AlAs(100) [F-43m] deposited on BaO(100) [Fm-3m], coincidence cell 2
functional: r2SCAN+rVV10 with HSE06 band edges
valence band offset ΔE_v (positive if lower in BaO): 2.19 eV
conduction band offset ΔE_c (positive if lower in BaO): 0.942 eV

P-4m2 InGaAs2(001) [zincblende (100)] on F-43m InP(100), fit 2
functional: r2SCAN+rVV10 with HSE06 band edges
valence band offset ΔE_v (positive if lower in InP): 0.488 eV
conduction band offset ΔE_c (positive if lower in InP): -0.334 eV

Cmce BaB2Se6(001) on F-43m GaAs(110)
functional: r2SCAN+rVV10 with HSE06 band edges
valence band offset ΔE_v (positive if lower in GaAs): 0.0247 eV
conduction band offset ΔE_c (positive if lower in GaAs): 1.31 eV

Nb2O5(100) [C2/c] deposited on AlN(11-20) [P63mc]
functional: r2SCAN+rVV10 with HSE06 band edges
valence band offset ΔE_v (positive if lower in AlN): -0.775 eV
conduction band offset ΔE_c (positive if lower in AlN): -2.31 eV

InAs(110) [F-43m] deposited on PbBrF(001) [P4/nmm]
functional: r2SCAN+rVV10 with HSE06 band edges
valence band offset ΔE_v (positive if lower in PbBrF): 2.37 eV
conduction band offset ΔE_c (positive if lower in PbBrF): -0.600 eV

BaO(100) [Fm-3m] deposited on SnO2(100) [P42/mnm], coincidence cell 2
functional: r2SCAN+rVV10 with HSE06 band edges
valence band offset ΔE_v (positive if lower in SnO2): 2.84 eV
conduction band offset ΔE_c (positive if lower in SnO2): 3.21 eV

CaCl2(010) [Pnnm] deposited on BaSnO3(100) [Pm-3m]
functional: r2SCAN+rVV10 with HSE06 band edges
valence band offset ΔE_v (positive if lower in BaSnO3): 0.171 eV
conduction band offset ΔE_c (positive if lower in BaSnO3): 4.63 eV

PtS(101) [P42/mmc] deposited on CdS(110) [F-43m]
functional: r2SCAN+rVV10 with HSE06 band edges
valence band offset ΔE_v (positive if lower in CdS): 1.05 eV
conduction band offset ΔE_c (positive if lower in CdS): 0.505 eV